Formula & Symmetry & Case & Method & Result \\
\hline
monoclinic K$_2$Mn$_2$C$_{12}$O$_{12}$·2H$_2$O & P2$_1$/c & neutral missing K atom, under potassium-rich conditions & r²SCAN+rVV10 & unrelaxed E$_{form}$ 4.31 eV \\
orthorhombic CaCu$_2$O$_3$ & Pmmn & neutral missing Cu atom, under copper-rich conditions & DFT (r2SCAN) & unrelaxed E$_{form}$ 3.35 eV; net magnetic moment change Δμ 1 Bohr magnetons \\
orthorhombic Na$_4$Ag$_2$BiP & Amm2 & neutral missing P atom, under phosphorus-rich conditions & DFT (r2SCAN) & unrelaxed E$_{form}$ 2.60 eV \\
β-SrGe(PO$_4$)$_2$ & - & neutral missing P atom, under phosphorus-rich conditions & DFT (r2SCAN) & unrelaxed E$_{form}$ 16.29 eV; net magnetic moment change Δμ 1 Bohr magnetons \\